Simulation summary

wurtzite GaN [No. 186], Li substituting for Ga, charge state -2, C_3v symmetry by RPBE at r2SCAN's lattice → ⟨d(Li–N)⟩ over 4 N neighbors of the defect Li 1.997 angstrom